With G0W0 with spin-orbit coupling, we obtain for YNb3O6 in P6322 a theoretical E_gap of 2.2 eV.
With HSE, we obtain for La3Al5O12 in Ia-3d a theoretical E_gap of 5.2 eV.
With HSE, we obtain for SiTeS in I212121 a theoretical E_gap of 1.8 eV.
Calculations on MgGeAs2 in Pna2_1 with HSE yield a theoretical E_gap of 1.6 eV.
Calculations on TlPdTe in Pnma with r²SCAN yield a theoretical E_gap of 0.0 eV.
With HSE, we obtain for In2WO4 in P-3m1 a theoretical E_gap of 3.1 eV.
With HSE, we obtain for Sc2RhTa3O6F12 in P-3 a theoretical E_gap of 4.6 eV.
Calculations on MgSi(BO3)2 in R-3 with r2SCAN+rVV10 yield a theoretical E_gap of 6.7 eV.
Calculations on LuBi3O6 in R3 with HSE yield a theoretical E_gap of 3.3 eV.
With HSE, we obtain for Zr3O3N2 in Cmcm a theoretical E_gap of 4.1 eV.
Calculations on BeInAsTe in R3m with r2SCAN+rVV10 yield a theoretical E_gap of 0.3 eV.
With r²SCAN, we obtain for PaMnGe in C2/m a theoretical E_gap of 0.0 eV.
Calculations on RhSn in Pnma with r²SCAN yield a theoretical E_gap of 0.0 eV.
With HSE, we obtain for Cs3CuSiPoTe3 in P212121 a theoretical E_gap of 2.0 eV.
With HSE, we obtain for GdMgRuB6 in Pbam a theoretical E_gap of 0.5 eV.
With HSE, we obtain for AuAlSi2As4 in I-4 a theoretical E_gap of 1.2 eV.